gaseous HfCp(NH2)3⁻, doublet, anion of: triamido(cyclopentadienyl)hafnium by ωB97X-D3(BJ) (remark: the ion is at best metastable) -> smallest N-Hf-N angle 81 degrees, largest N-Hf-N angle 140 degrees
gaseous Hf(MeCp)(NMe2)3, name: tris(dimethylamido)(methylcyclopentadienyl)hafnium by ωB97X-D3(BJ) -> smallest N-Hf-N angle 103 degrees, largest N-Hf-N angle 105 degrees